lead(II) zirconate (PbZrO3) (space group Amm2, orthorhombic) ((001) plane strained biaxially by -3%, remaining dimensions unchanged) was studied in HSE06@PBE, where its calculated Eg^dir equals 4.013 eV.
Within GFN1-xTB (tight binding), Ga5AlN6 (space group Cm) (+1.6% biaxial strain in the (001) plane) is found to have a strain energy per atom of 3.462 meV/atom and a direction-averaged in-plane stress σip (positive for tension) of 2.643 GPa.
Na2CaZrO4 (space group P1) was studied in DFT (PBEsol) (remark: doubtful), where its reciprocal of the direction-averaged inverse hole effective mass equals 8.751 mₑ.
Within DFT (PBEsol), TiTaO4 (space group I-4m2) is found to have a total magnetic moment per atom of 0.13 μB/atom.
Within PBE0, aluminium trichloride (AlCl3) (space group C2/m, monoclinic) is found to have a calculated E_gap of 7.34 eV.
Within r2SCAN meta-GGA, GeC7 (space group P-43m, cubic) (-0.5% (001) biaxial strain) is found to have an average volume per atom of 7.1 Å3/atom.
CuAu-ordered Al0.5In0.5As (ε_[110] = -0.8%, uniaxial) was studied in DFT (PBEsol), where its calculated Eg^dir equals 0.616 eV.
GaAl6P7 (space group I-4m2, tetragonal) was studied in PET-OMat-S+D3(BJ) (machine-learned potential) (remark: without LO-TO splitting), where its highest phonon wavenumber at q = 0 (without LO–TO splitting) equals 491 cm^-1.
Within PET-OMAD-S+D3(BJ) (machine-learned potential), Sn4Se3S5 (space group Cm) is found to have an average volume per atom of 22.0 Å3/atom.
HfTiSe4 (space group Cmmm) (+1.5% uniaxial strain along [100]) was studied in r2SCAN meta-GGA, where its electronic density of states near the Fermi level (within about 0.2 eV) equals 0.077 states/eV per atom, its strain energy per atom equals 2.310 meV/atom and its applied uniaxial stress (σ > 0 for tension) equals 2.105 GPa.
SiSn (space group Pmma) (-3% uniaxial strain along [010]) was studied in MACE-MPA-0 (machine-learned potential), where its lowest q = 0 optical phonon frequency ν_opt (minus sign if imaginary) equals 66.96 cm^-1.
Within DFT (PBEsol), Zn4Te3Se (space group P-43m) is found to have a density of 5.661 g/cm³, an average nearest-neighbor distance of 2.535 Å, a lattice parameter a of 5.964 Å and an avg. NN distance at the Zn site (4 neighbors) of 2.584 Å.
NbMo (space group Cmmm, orthorhombic) ((100) plane strained biaxially by +3%, remaining dimensions unchanged) was studied in DFT (PBEsol), where its lowest q = 0 optical phonon frequency ν_opt (minus sign if imaginary) equals 181.7 cm^-1.
Nb3TiO8 (space group C222, orthorhombic) was studied in r2SCAN meta-GGA (remark: doubtful: it includes the strain energy of another functional's geometry), where its formation energy equals -2.89 eV per atom.
NbCrP8 (space group C2, monoclinic) (keeping the VCrP8 lattice) was studied in DFT (PBE), where its electronic density of states near the Fermi level (within about 0.2 eV) equals 0.257 states/eV per atom.
Within MACE-MPA-0 (machine-learned potential), a nanosheet of ScFeCl6 (under an in-plane biaxial strain of +2%) is found to have a strain energy per atom of 3.108 meV/atom and an average in-plane stress (tensile positive) of 0.553 N/m.
BaFCl (space group P4/nmm, tetragonal) (+0.75% (001) biaxial strain) was studied in DFT (PBEsol), where its reciprocal of the direction-averaged inverse hole effective mass equals 1.444 mₑ, its strain energy per atom equals 0.346 meV/atom and its direction-averaged in-plane stress σip (positive for tension) equals 0.446 GPa.
Within MACE-MPA-0+D3(BJ) (machine-learned potential), InAlO3 (space group C2/m, monoclinic) is found to have a bulk modulus of 149 GPa.
Within PBE+D3, BiSbSeTe2 (space group R3m, rhombohedral) (remark: without LO-TO splitting) is found to have a highest phonon wavenumber at q = 0 (without LO–TO splitting) of 173 cm^-1.
Within PBE+D3(BJ), Ga2AlN3 (space group Cc, monoclinic) (remark: doubtful: it includes the strain energy of another functional's geometry) is found to have a formation energy of -0.86 eV per atom.
Within MACE-MPA-0 (machine-learned potential), Ta2NbV3N6 (space group P-6, hexagonal) (+1% (0001) biaxial strain) is found to have a strain energy per atom of 3.191 meV/atom and a direction-averaged in-plane stress σip (positive for tension) of 4.752 GPa.
Hg3Zn3S5Se (space group P3m1) was studied in Stillinger-Weber (force field), where its Voigt–Reuss–Hill shear modulus equals 28.17 GPa, its E_VRH equals 75.75 GPa, its elastic tensor component C11 equals 121.3 GPa, its elastic tensor component C12 equals 61.64 GPa, its elastic tensor component C13 equals 59.27 GPa and its elastic tensor component C33 equals 127.8 GPa.
Within HSE06 hybrid DFT, a sheet of GeSb2Se2Te2 (+2.25% uniaxial strain along a shortest lattice vector, other dimensions held) (remark: doubtful: the k-points may have missed a band edge, or a crossing of bands) is found to have an electron affinity (EA) of 5.09 eV.
La2NiSiS6 (space group P4/mmm, tetragonal) was studied in WC, where its formation energy equals -1.27 eV per atom.
Ge3Hf2SnO9 (space group P3m1) was studied in HSE06@PBE, where its calculated Eg^dir equals 4.768 eV.
CaCu5-type YCu5 (space group P6/mmm, hexagonal) was studied in revTPSS, where its calculated E_gap equals 0.00 eV.
Within r2SCAN meta-GGA, CoNi2Si6 (space group Immm) (-1% uniaxial strain along [010]) is found to have a largest Co–ligand distance in the first coordination shell of 2.303 Å and a ⟨ε⊥⟩ of 0.388 %.
HfSnO4 (space group P-3m1) (+1% biaxial strain in the (0001) plane) was studied in PBE+D3(BJ), where its lattice parameter a equals 3.257 Å, its c lattice constant equals 9.137 Å, its density equals 7.146 g/cm³, its average nearest-neighbor distance equals 2.118 Å, its shortest Sn–X distance (X in the first shell) equals 2.128 Å and its largest Sn–ligand distance in the first coordination shell equals 2.128 Å.
Within PET-OMAD-S (machine-learned potential), CsGeIBr2 (space group P4/mmm, tetragonal) is found to have an average volume per atom of 35.0 Å3/atom.
Within DFT (PBEsol), Ti2TaVO8 (space group Pmm2) (+4.5% shear strain between [100] and [001]) is found to have an average nearest-neighbor distance of 1.859 Å, a shortest Ti–X distance (X in the first shell) of 1.812 Å and a largest Ti–ligand distance in the first coordination shell of 1.988 Å.
Ga2Al2AsSb3 (space group P-4m2) was studied in DFT (PBE), where its reciprocal of the direction-averaged inverse hole effective mass equals 0.072 mₑ.
Within DFT-LDA, AgGaOS (space group R3m) is found to have an electronic density of states near the Fermi level (within about 0.2 eV) of 0.119 states/eV per atom.